DFT results

Crystal, System, Functional, Remark, Activation energy from the adsorbed state [eV], ΔE_TS (vs. separated reactants) [eV]
F-terminated TiN(111) (a full F monolayer on the sites of the next N layer), "reaction F* + SiMe3(NMe2) → NMe2* + SiMe3F (SiMe3(NMe2) = (dimethylamino)trimethylsilane), A = 0.93 nm² per cell", rev-vdW-DF2//r2SCAN+rVV10, r2SCAN+rVV10 missed its lab check on barriers; a higher saddle may lie on the way; a structure isn't fully relaxed, 3.07, 2.65